DFT results

* La2AuCuGe2 (P3m1, No. 156): r2SCAN (remark: doubtful) Drude plasma energy (along c) 0.755 eV, resistivity times mean free path, ρλ (along c) 236.7 10⁻¹⁶ Ω m²
* Zr2AsP (R3m): TASK (remark: doubtful) Drude plasma energy (along c) 1.031 eV, resistivity times mean free path, ρλ (along c) 164.0 10⁻¹⁶ Ω m²
* Pt3Ag (I4/mmm, No. 139): r2SCAN (remark: doubtful) Drude plasma energy (along c) 4.752 eV
* NbMoN (P4/nmm, No. 129): PBEsol (remark: doubtful) Drude plasma energy (along c) 2.614 eV